Simulation summary

## La$_2$Ir$_3$AgSn$_4$ (P$\bar{4}$m2)
DFT-r2SCAN results
atomic volume: 22.6 Å³ per atom